{"formula": "AgInSe2(100) surface", "sg": "P4/nmm, no. 129", "case": "7.9 Å slab", "xc": "PBEsol+D3(BJ)", "valence band maximum below the vacuum level [eV]": 4.65}
{"formula": "monoclinic AlNbO4(100) surface", "case": "5.8 Å slab", "xc": "revPBE", "valence band maximum below the vacuum level [eV]": 7.32}
{"formula": "CrMoO5S", "sg": "Pm, no. 6", "case": "ultrathin sheet, 1-layer", "xc": "r2SCAN+rVV10", "remark": "doubtful", "valence band maximum below the vacuum level [eV]": 7.99}
{"formula": "ordered In0.5Ga0.5Te", "case": "ultrathin sheet", "xc": "r2SCAN", "remark": "doubtful", "valence band maximum below the vacuum level [eV]": 5.53}
{"formula": "alpha-quartz O2Si(0001) surface", "sg": "P3221, no. 154", "case": "9.1 Å slab", "xc": "PBE", "valence band maximum below the vacuum level [eV]": 8.36, "experiment": "O2Si (amorphous): ionisation energy 9.4 eV"}
{"formula": "monoclinic HfO2(001) surface", "case": "7.9 Å slab", "xc": "PBE", "valence band maximum below the vacuum level [eV]": 7.18}
{"formula": "CNNaO(11-20) surface", "sg": "R3m, no. 160", "case": "5.2 Å slab", "xc": "PBEsol", "valence band maximum below the vacuum level [eV]": 5.98}
{"formula": "ZrSn3S8", "sg": "P2/m", "case": "sheet, 1 layer", "xc": "HSE06@PBE", "valence band maximum below the vacuum level [eV]": 7.25}
{"formula": "marcasite FeS2(010) surface", "sg": "Pnnm, no. 58", "case": "10.8 Å slab", "xc": "HSE06", "remark": "doubtful", "valence band maximum below the vacuum level [eV]": 5.88}
{"formula": "BN", "case": "sheet", "xc": "LDA", "valence band maximum below the vacuum level [eV]": 6.13}
{"formula": "BiSc2N3", "sg": "Immm", "case": "(010) surface, 4.8 Å film", "xc": "HSE06", "valence band maximum below the vacuum level [eV]": 4.15}
{"formula": "Ga3Al2As4Sb", "sg": "Imm2", "case": "(010) surface, 6.2 Å film", "xc": "r2SCAN", "valence band maximum below the vacuum level [eV]": 5.02}
{"formula": "hexagonal LiO", "sg": "P63/mmc", "case": "(11-20) surface, 7.9 Å film", "xc": "PBEsol+D3", "valence band maximum below the vacuum level [eV]": 4.52}
{"formula": "TlIn2I3", "case": "sheet", "xc": "PBE", "valence band maximum below the vacuum level [eV]": 4.91}
{"formula": "AlGaN3Sc(110) surface", "sg": "I4mm, no. 107", "case": "6.5 Å slab", "xc": "PBEsol", "valence band maximum below the vacuum level [eV]": 4.19}
{"formula": "HfIN", "sg": "R-3m, no. 166", "case": "ultrathin sheet, number of layers: 3", "xc": "LDA", "valence band maximum below the vacuum level [eV]": 5.20}
{"formula": "ordered MoSe0.5S1.5", "case": "ultrathin sheet", "xc": "HSE06@PBE", "valence band maximum below the vacuum level [eV]": 5.83}
{"formula": "MgO2Sr(001) surface", "sg": "Pnma, no. 62", "case": "17.1 Å slab", "xc": "RPBE", "valence band maximum below the vacuum level [eV]": 5.40}
{"formula": "LiSbTe2(100) surface", "sg": "P-421m, no. 113", "case": "11.0 Å slab", "xc": "rev-vdW-DF2", "valence band maximum below the vacuum level [eV]": 5.05}
{"formula": "ordered GeTe0.75S0.25", "case": "ultrathin sheet", "xc": "PBE", "valence band maximum below the vacuum level [eV]": 4.34}
{"formula": "B2InN3", "sg": "R-3c, no. 167", "case": "ultrathin sheet, number of layers: 3", "xc": "HSE06@PBE", "valence band maximum below the vacuum level [eV]": 6.23}
{"formula": "SnPtSSe3", "sg": "C2/m", "case": "sheet, 2 layers", "xc": "HSE06@PBE", "valence band maximum below the vacuum level [eV]": 5.98}
{"formula": "S2Ti", "sg": "P63/mmc, no. 194", "case": "ultrathin sheet, 1-layer", "xc": "PBE+D3(BJ)", "valence band maximum below the vacuum level [eV]": 6.77}
{"formula": "GeN4Si2(010) surface", "sg": "P21/m, no. 11", "case": "7.4 Å slab", "xc": "revPBE", "valence band maximum below the vacuum level [eV]": 5.70}